## intermetallic TaNb5Ir2 (P-4m2, #115)
r2SCAN results
formation energy: -0.50 eV per atom

## ThRu4As12 (Im-3)
r2SCAN results
formation energy: -0.55 eV per atom

## intermetallic Hf3Zr3VBi2 (P-62m, #189)
r2SCAN results
formation energy: -0.26 eV per atom

## barium iron nitride (Ba2FeN2) (C2/m, #12)
r2SCAN results
formation energy: -0.65 eV per atom

## intermetallic V7Al (Cmmm, #65)
r2SCAN results
formation energy: -0.10 eV per atom

## Ti2MnIr2AuAl2 (P-4m2, #115)
r2SCAN results
formation energy: -0.73 eV per atom

## strontium osmium oxide (Sr2OsO6) (P2_1/c, #14)
r2SCAN results
formation energy: -2.08 eV per atom

## intermetallic Y2Al3 (Immm, #71)
r2SCAN results
formation energy: -0.47 eV per atom

## BaLaMg4Pt2 (Amm2)
r2SCAN results
formation energy: -0.66 eV per atom

## magnesium titanium indium carbide (MgTi4InC2) (P-6m2, #187)
r2SCAN results
formation energy: -0.66 eV per atom

## Na2PuGeSe4 (P2/m, #10)
r2SCAN+rVV10 results
formation energy: -1.18 eV per atom

## yttrium iridium aluminum germanide (Y3IrAl3Ge2) (P-62m, #189)
r2SCAN results
formation energy: -0.98 eV per atom

## intermetallic Mn2Rh3In (Cmmm, #65)
r2SCAN results
formation energy: -0.47 eV per atom

## Sr2HgSbP (Cmc2_1, #36)
r2SCAN+rVV10 results
formation energy: -0.99 eV per atom

## intermetallic NiPd3Zn (C2/m, #12)
r2SCAN results
formation energy: -0.25 eV per atom

## lanthanum rhodium copper germanide (La2RhCuGe4) (Amm2, #38)
r2SCAN results
formation energy: -0.81 eV per atom